First-principles data

[RPBE//r2SCAN+rVV10] amorphous InGaZnO4 with 6.9 OH/nm², reaction O-SiH2(NHtBu)* + H2O → O-SiH2(OH)* + tBuNH2 (co-reactant's ligand exchange; following O-H* + SiH2(NHtBu)2 → O-SiH2(NHtBu)* + tBuNH2; the grafted Si is bonded to one O of the surface), A = 1.16 nm² per surface cell (remark: not checked against measurements; one patch of a glass that a learned potential made): adsorption energy before reaction (negative if bound) = -0.15 eV, reaction energy (from the separated reactants to the separated products) = -0.71 eV, reaction energy (from the separated reactants to the adsorbed products, before desorption) = -0.26 eV, desorption energy of the gaseous product = -0.45 eV